Computed values

[one-shot HSE06 on r2SCAN+rVV10 orbitals and geometries] Pca2_1 Hf₀.₅Zr₀.₅O₂ (010) slab in vacuum (6 cation layers), polar c axis, layer-by-layer Hf/Zr ordering, 1 adsorbed HCl per face per 27 Å² surface unit cell (remark: this method missed its lab check; sensitive to the arrangement of H; the k-mesh can miss a band edge): ionisation energy (from the bulk band edge, mean of both faces) = 9.02 eV
[one-shot HSE06 on r2SCAN+rVV10 orbitals and geometries] Pca2_1 ZrO₂ (111) slab in vacuum (8 cation layers), c as the polar axis, uptake of 4 H₂O per surface plus transfer of 1 H⁺ from the positive to the negative surface, cell area 46 Å² (remark: this method missed its lab check; some molecules are loosely bound and turn easily; sensitive to the arrangement of H; the k-mesh can miss a band edge): ionisation energy (from the bulk band edge, polarization's positive face) = 7.05 eV, ionisation energy (from the bulk band edge, polarization's negative face) = 6.08 eV
[one-shot HSE06 on r2SCAN+rVV10 orbitals and geometries] Pca2_1 HfO₂ (001) slab in vacuum (6 cation layers), c as the polar axis, uptake of 2 H₂O per surface plus transfer of 1 H⁺ from the positive to the negative surface, cell area 26 Å² (remark: this method missed its lab check; sensitive to the arrangement of H; the k-mesh can miss a band edge): ionisation energy (from the bulk band edge, polarization's positive face) = 6.85 eV, ionisation energy (from the bulk band edge, polarization's negative face) = 6.09 eV
[one-shot HSE06 on r2SCAN+rVV10 orbitals and geometries] a free-standing (11-20) film of 4 cation layers cut from α (corundum, R-3c) Ga2O3, indexed on a 5.0 × 5.0 × 13.4 Å cell, bare (remark: this method missed its lab check; it may have no barrier to the lower form; only metastable; the k-mesh can miss a band edge): ionisation energy (from the bulk band edge, face with the higher vacuum level) = 9.42 eV, ionisation energy (from the bulk band edge, face with the lower vacuum level) = 9.13 eV
[one-shot HSE06 on r2SCAN+rVV10 orbitals and geometries] unsupported (101) thin film of I41/amd anatase TiO₂ with a thickness of 4 metal-atom layers, 2×1 supercell, 2 HF adsorbed on each surface per 39 Å² cell (remark: not checked against measurements; sensitive to the arrangement of H; the k-mesh can miss a band edge): ionisation energy (mean of both faces) = 8.60 eV
[one-shot HSE06 on r2SCAN+rVV10 orbitals and geometries] a free-standing (101) film of 6 cation layers cut from tetragonal (P42/nmc) HfO2, indexed on a 3.6 × 3.6 × 5.2 Å cell, 1×2 cell, bare, doped with 2 Y for Hf and 1 O vacancy per 89 Å² cell, dopants in the outermost cation layer (remark: not checked against measurements; the doped film is only metastable; the k-mesh can miss a band edge): ionisation energy (face near the dopants) = 7.79 eV, ionisation energy (far face) = 7.93 eV, electron affinity (face near the dopants) = 1.67 eV, electron affinity (far face) = 1.82 eV, calculated band gap (counting any surface states) = 6.12 eV